Computed values

compound  system  theory  remark  mean formation energy per adsorbate (1.1 per nm², against Al(s)) [eV]  mean formation energy per adsorbate (4.4 per nm², against Al(s)) [eV]  mean formation energy per adsorbate (6.6 per nm², against Al(s)) [eV]  mean formation energy per adsorbate (8.8 per nm², against Al(s)) [eV]  mean formation energy per adsorbate (11.0 per nm², against Al(s)) [eV]  mean formation energy per adsorbate (13.2 per nm², against Al(s)) [eV]
CoAl(110) slab with Al/Co termination and an adsorbed layer of Al atoms  periodic surface cell of 0.91 square nanometres  optB88-vdW//rev-vdW-DF2  not checked against measurements  -0.60  -0.60  -0.61  -0.59  -0.56  -0.53